rev-vdW-DF2//r2SCAN+rVV10 predicts that the reaction Ru(EtCp)2 → C14H17Ru* + H* (by C-H scission; Ru(EtCp)2 = bis(ethylcyclopentadienyl)ruthenium) at a full inhibitor layer of acetic acid (bound by AcOH → C2H3O2* + ½ H2; 7.6 per nm²) on bare Ru(0001) (1.57 nm² cell) (remark: not checked against measurements; from a constrained structure, not a true saddle; the inhibitors move aside, over an unknown barrier) has an energy of the transition state with respect to the separated reactants of 3.45 eV, an energy barrier with respect to the adsorbed state of 3.88 eV and an ETS(inhibited) − ETS(uninhibited), each at its best site of 5.29 eV.
LC-ωPBE-D3(BJ)/SMD//B3LYP-D4 predicts that HF attack on a TiF3-OTi(OH)3 cluster representing TiO2 with Ti–O bond rupture in aqueous medium (3 further explicit waters, etchant at 1 mol/L, an alternative to the lowest path found, a path on which the metal first binds the new group) (remark: this method missed its lab check; the metal has fewer neighbors than in many solids, so may react far more easily than its film; the metal may hold too few waters; ωB97M-V's barriers on metals are below measured ones; forms with a further bridge, which can be much lower, were left out) has a Gibbs free energy barrier at 25 °C (largest rise from the reactants or any preceding minimum) of 45.0 kJ mol⁻¹.
ωB97M-V//ωB97X-D3(BJ) predicts that gaseous ZrI3 (name: zirconium triiodide) (remark: not checked against measurements) has an IE_ad of 7.55 eV.
rev-vdW-DF2 gives the HCOOH adsorbate on Mo(111) a ΔZPE of adsorption of -0.03 eV, a Bader charge on the adsorbate (net) of -0.97 e, a work function shift on adsorption at 1 adsorbate per 1.2 nm² of -0.05 eV and a highest-frequency harmonic mode of the adsorbate of 3551 cm⁻¹.
PBEsol gives the fcc Rh(111)/CsCl-type RuAl(110) interface (listed from the bottom up, matched at 10:5 surface cells, strained by up to 2.5%, close-packed rows parallel) (remark: the same calculation in r2SCAN missed its lab check; an idealized interface) a work of adhesion between lower rhodium and upper RuAl of 4.76 J m-2.
ωB97M-V//ωB97X-D3(BJ) predicts that gaseous SiH3(iPr) (name: isopropylsilane) (remark: not checked against measurements) has an ionization energy without geometry relaxation of 10.32 eV and an IE_ad of 9.27 eV.
r2SCAN on r2SCAN+rVV10 geometries predicts that a surface O atom (bonded to H and 2 La, and to Hf of the adsorbate; level with the adsorbate-free surface's top heavy atom) beside the adsorbed product of the step O-H* + O-Hf(NMe2)3* → (O)2Hf(NMe2)2* + HNMe2 (earlier: Hf(NMe2)4 binds at O-H and loses NMe2 as HNMe2) on hydroxyl-covered hexagonal La2O3(0001) bearing 10.0 OH groups per square nanometer (coverage 0.83 per nm²) (remark: one of several forms of this termination; the surface is metastable, as it has a lower form; the product may have lower forms; a little less sure, as it converged slowly) has a final-state partial charge on O from Bader analysis, including the charge of the core hole of -0.84 e.
r2SCAN+rVV10 predicts that the reaction O-H* + BCl3 → O-BCl2* + HCl (first ligand exchange) on a-SiO2 with 4.1 OH/nm² (1.45 nm² cell) (remark: one patch of a glass that a learned potential made) has a QTAIM (Bader) charge of the reacting B atom at the transition state of 2.17 e and a QTAIM (Bader) charge of the reacting Cl atom at the transition state of -0.64 e.
r2SCAN predicts that a Zn atom (bonded to 4 O; 2.90 Å from the defect) at an O vacancy holding one H (charge -1; as H on metal; the missing O was bonded to 2 Ga and 2 Zn; nearest metals Ga at 1.5 Å, Ga at 1.6 Å, Zn at 1.9 Å, Zn at 2.4 Å and Zn at 2.9 Å) in amorphous Ga-Zn-O with Ga:Zn = 1:1 (remark: not checked against measurements; a learned potential made the glass; metals trap two of the electrons, and in HSE06 such forms are almost never as stable as charge +1; without the cell's charged background, about 0.2 eV higher per unit of positive charge; with the core hole its sign may differ) has an initial-state Zn 1s core-level binding energy shift relative to the Zn average in the defect-free film of -0.04 eV and a defect-induced initial-state shift in the Zn 1s binding energy of the same atom of -0.26 eV.
ωB97X-D3(BJ) predicts that the gas-phase reaction Al(CH3CH(CH3)O)(CH3)2 + Si(OH)3(Si(OH)3) → Al(Si(OH)3)(CH3)2 + Si(OH)3(OCH(CH3)2) (second reactant: a molecular model of an oxygen vacancy, which is an Si-Si bond; surface modeled: silica) has a R_Al–O (reacting bond in reactant 1) of 1.70 Å, an Al-O Mayer BO (reacting bond, reactant 1) of 1.14, a q(Al) (Hirshfeld, reactant 1) of 0.61 e, a length of the Si-Si bond of the second reactant that undergoes reaction of 2.32 Å, a Mayer bond order of the reacting Si–Si bond in the second reactant of 0.88 and a Hirshfeld partial charge on Si at the reaction site of the second reactant of 0.42 e.
HSE06-D3(BJ)//r2SCAN+rVV10 gives the reaction O-H* + HfCl4 → O-HfCl3* + HCl (first ligand exchange) on hydroxylated monoclinic ZrO2(-111), with 4.5 bridging OH per nm² (1.33 nm² cell) (remark: not checked against measurements) a reaction energy from separated reactants to separated products of -2.29 eV, a product-complex energy relative to the separated reactants (products adsorbed, not yet desorbed) of -2.99 eV and an energy cost of desorbing the gaseous product from the surface of 0.70 eV.
r2SCAN predicts that a Zn atom (bonded to 4 O; 3.62 Å from the defect) at an O vacancy (charge 0; the missing O was bonded to 1 In and 3 Zn; nearest metals Zn at 1.5 Å, Zn at 1.6 Å, In at 2.0 Å, Zn at 3.1 Å and Ga at 3.6 Å) in amorphous In-Ga-Zn oxide (In:Ga:Zn = 2:1:2) (remark: not checked against measurements; a learned potential made the glass; with the core hole its sign may differ) has an initial-state Zn 1s core-level binding energy shift relative to the Zn average in the defect-free film of -0.14 eV and a defect-induced initial-state shift in the Zn 1s binding energy of the same atom of -0.04 eV.
ωB97M-V//ωB97X-D3(BJ) gives NbCl5 + SiH2Cl2 → Nb(SiHCl2)Cl4 + HCl (silylation, gas phase) an Eckart-barrier tunneling enhancement factor at the highest saddle point at 100 °C of 1.1, an Eckart-barrier tunneling enhancement factor at the highest saddle point at 200 °C of 1, an Eckart-barrier tunneling enhancement factor at the highest saddle point at 300 °C of 1 and an Eckart-barrier tunneling enhancement factor at the highest saddle point at 400 °C of 1.
r2SCAN + Kubo-Greenwood on PBEsol geometries predicts that C atoms dispersed at random in the lattice interstices of Al3Sc in Pm-3m, #221 (2.9 per 100 lattice sites, atoms at rest, averaged over directions) (remark: not checked against measurements) has an electrical resistivity in the T → 0 limit of 30.8 uOhm cm and a residual resistivity per unit defect concentration of 11 μΩ cm per % of sites.
r2SCAN+rVV10 gives the etch step *AlCl + *Cl → AlCl2(g) (the Al is an adatom, and takes Cl from the terrace) on Al(111) bearing 5.4 terrace Cl per nm² (1.10 nm² cell) (remark: the saddle may be that of another motion) an Al-Cl separation at the saddle point (bond formed in the reaction) of 3.68 Å, a r‡(Al-Cl), shorter of two cleaved bonds of 2.30 Å, an Al–Cl distance at the saddle point, longer of two bonds broken by the reaction of 2.67 Å and a lower limit of the imaginary vibrational frequency at the transition state of 30 cm⁻¹.
transition-state theory on r2SCAN+rVV10 gives the reaction [C5H4N]* + HfCp(NMe2)3 → NMe2* + [C5H4N]Hf(C5H5)(NMe2)2* (HfCp(NMe2)3 = (cyclopentadienyl)tris(dimethylamido)hafnium) at a full inhibitor layer of pyridine (bound by pyridine → C5H4N* + ½ H2; 4.7 per nm²) on Cu(111) (clean surface) (1.48 nm² cell, gas at 10 Pa) (remark: not checked against measurements; from a constrained structure, not a true saddle; the final products' energy is unknown; with estimated vibrations) a common logarithm of the net per-site reaction rate in s⁻¹ at 150 °C, competition from other reactions ignored of -64.5, a common logarithm of the net per-site reaction rate in s⁻¹ at 250 °C, competition from other reactions ignored of -52.6 and a common logarithm of the net per-site reaction rate in s⁻¹ at 350 °C, competition from other reactions ignored of -44.6.